First-principles data

Crystal	Symmetry	System	Theory	Remark	Result
Mg3Lu4Al	P4/mmm	-	DFT-r2SCAN	-	bulk elastic modulus 53 GPa
monoclinic Cs2KRbS6	Cm	-	DFT-HSE06	-	calculated E_g 2.59 eV
orthorhombic NiCo3Si8	Cmmm	under biaxial strain of -2.4% in the (001) plane, other dimensions fixed	DFT-r2SCAN	-	average DOS within approximately ±0.4 eV of the Fermi level 0.249 states/eV per atom; strain-induced change in total energy 22.00 meV/atom; average in-plane stress (tensile positive) -12.33 GPa
tetragonal SrCaPd8Sn4	I422	-	TPSS	-	calculated E_g 0.00 eV
Cu4AgGa	Cmmm	-	r2SCAN+rVV10	-	V/N 12.8 Å^3/atom
orthorhombic Al5B2P5As2	Imm2	-	DFT-r2SCAN	-	calculated density 2.965 g/cc; mean nearest-neighbour distance 2.257 Å; a 3.683 Å; b-axis lattice constant 3.696 Å; cell length c 37.96 Å; mean distance between the aluminum site and the 4 closest atoms 2.354 Å
orthorhombic Rb2TlAs	Amm2	at the lattice parameters of Cs2TlAs	DFT-r2SCAN	-	bulk elastic modulus 9 GPa
Lu5SbBi4	I4/m	-	MACE-MPA-0 (machine-learned potential)	without LO-TO splitting	highest optical phonon frequency at Γ 134 cm⁻¹
rhombohedral Be2Cd3Se3Te2	R3m	-	PET-OMat-S (machine-learned potential)	-	V/N 26.9 Å^3/atom
hexagonal Ru2B3	P63/mmc	at 15 gigapascals	vdW-DF-cx	-	average DOS within approximately ±0.2 eV of the Fermi level 0.193 states/eV per atom
trigonal Rh2Al3	P-3m1	-	DFT (LDA)	doubtful: it includes the strain energy of another functional's geometry	ΔE (vs. I4/mmm phase) 46.91 meV/atom
tetragonal AuAl3In2Se8	P-4	-	GW (G0W0@HSE06)	-	photon energy at which the absorption coefficient reaches 10 μm⁻¹ 3.350 eV; reflectance R at λ = 589 nm 22.32 %; RI at 589 nm 2.790; extinction coefficient at 589 nm 0.066; RI at 193 nm 2.636; extinction coefficient at 193 nm 1.515